1. Th2ScAl3 (P6_3/mmc, No. 194): r²SCAN unsigned quadrupole coupling constant (QCC) of Sc 2.44 MHz, highest NQR transition frequency for Sc 0.523 MHz, EFG V_zz (Al) -2.11 ×10²¹ V/m², EFG asymmetry parameter η at the Al site 0.20, unsigned quadrupole coupling constant (QCC) of Al 7.48 MHz, highest NQR transition frequency for Al 2.23 MHz
2. Nb3Al2N (P4_132, No. 213): r²SCAN unsigned quadrupole coupling constant (QCC) of Al 3.80 MHz, highest NQR transition frequency for Al 1.14 MHz, EFG V_zz (N) -0.93 ×10²¹ V/m², EFG asymmetry parameter η at the N site 0.00, unsigned quadrupole coupling constant (QCC) of N 0.461 MHz, highest NQR transition frequency for N 0.346 MHz